{"formula": "Zr2SiGeO8", "sg": "I-4", "case": "neutral Zr vacancy (site 2 of 2), 24-atom cell, from the pure elements", "xc": "DFT (PBE)", "remark": "doubtful: it includes the strain energy of another functional's geometry", "energy of formation [eV]": 16.20}
{"formula": "CoNiAl2", "sg": "P4/mmm", "case": "(110) surface, 11.9 Å film", "xc": "DFT (PBE)", "density of states within about 0.2 eV of the Fermi energy [states/eV per atom]": 0.564}
{"formula": "Pt3Fe", "sg": "P4/mmm", "case": "neutral Pt vacancy (site 2 of 2), 32-atom cell", "xc": "DFT (PBE)", "average outward displacement of the defect's nearest neighbors [Å]": -0.056, "largest host-atom relaxation distance [Å]": 0.058}
{"formula": "SnSSe", "sg": "#8", "case": "two-dimensional crystal, 2-layer", "xc": "rev-vdW-DF2", "calculated E_g^dir [eV]": 0.775}
{"formula": "Al₂PAs", "sg": "#156", "case": "neutral Al vacancy (site 5 of 6), 48-atom host supercell", "xc": "DFT (PBEsol)", "remark": "doubtful: the moment doesn't fit the electron count, so bands are partly filled on this k-mesh", "total magnetization of the cell [Bohr magnetons]": 1.222, "maximum local spin moment [Bohr magnetons]": 0.139}
{"formula": "NiCu₅", "sg": "#10", "case": "(001)-oriented surface, 18.7-Å-thick slab", "xc": "DFT (PBEsol)", "remark": "doubtful: it includes the strain energy of another functional's geometry", "surface energy σ [J m⁻²]": 1.70}
{"formula": "MgCdO₂", "sg": "#123", "xc": "AM05", "max. Γ phonon freq. (computed cell) [cm^-1]": 488.5, "excess enthalpy over a mechanical mixture of Fm-3m CdO and Fm-3m MgO [meV atom⁻¹]": 115.5}
{"formula": "AlGaP₂", "sg": "#156", "case": "neutral Ga vacancy (site 2 of 2), 32-atom host supercell", "xc": "DFT (PBE)", "remark": "doubtful: the moment doesn't fit the electron count, so bands are partly filled on this k-mesh", "total magnetization of the cell [Bohr magnetons]": 1.121, "maximum local spin moment [Bohr magnetons]": 0.205}
{"formula": "Ga3BAs4", "sg": "P-43m", "case": "neutral H interstitial, 32-atom cell", "xc": "DFT (PBE)", "largest host-atom relaxation distance [Å]": 0.843}
{"formula": "CdSiP₂", "sg": "#160", "case": "(11-20)-oriented surface, 5.9-Å-thick slab", "xc": "SevenNet-0 (machine-learned potential)", "surface energy σ [J m⁻²]": 0.21}
{"formula": "GaSc₃N₄", "sg": "#47", "case": "O dopant on a N site (site 1 of 3), x_O = 25%", "xc": "DFT (PBEsol)", "a [Å]": 3.109, "unit-cell parameter b [Å]": 4.446, "lattice parameter c [Å]": 6.190, "doped-site bond distance d_avg, averaged over the 6 nearest neighbours [Å]": 2.230, "atomic volume change ΔΩ/Ω_0 [%]": -1.089}
{"formula": "B2NP", "sg": "R3m", "case": "(11-20) surface, 5.8 Å film", "xc": "vdW-DF-cx", "remark": "doubtful: it includes the strain energy of another functional's geometry", "surface energy σ [J m⁻²]": 0.53}
{"formula": "InN", "case": "(11-20)-oriented surface, 10.7-Å-thick slab", "xc": "DFT (PBE)", "surface energy σ [J m⁻²]": 1.25}
{"formula": "ScTaO4", "sg": "C2/c", "case": "(010) surface, 16.2 Å film", "xc": "HSE03", "calculated E_g^dir [eV]": 4.967}
{"formula": "KNb₄O₅F", "sg": "#123", "case": "B dopant on an O site (4-fold site), substituted fraction x = 1/15", "xc": "DFT (r2SCAN)", "ΔE_sub [eV]": 7.66}
{"formula": "ScVSiGe", "sg": "#26", "case": "(010)-oriented surface, 10.1-Å-thick slab", "xc": "DFT (PBEsol)", "surface energy σ [J m⁻²]": 2.09}